Computed values

Ti-substituted SrTiO3 perovskite (1 Ti replacing Sr, 1 Sr vacancy, 8-f.u. cell), most favorable arrangement found, no external stress by DFT-LDA (remark: not checked against measurements) -> energy relative to 0.75 perovskite SrTiO3 + 0.375 rutile TiO2 291.9 meV per formula unit